Computed values

compound, symmetry, theory, intraband plasma frequency [eV], Fermi velocity v_F (rms) [×10⁵ m/s], bulk resistivity × electron mean free path [×10⁻¹⁶ Ω m²], minimum plasma frequency [eV], "ω_p,max [eV]", best-axis ρλ [×10⁻¹⁶ Ω m²]
SrCdGe, Pnma, r2SCAN, 1.06, 3.41, 167, 0.82, 1.24, 130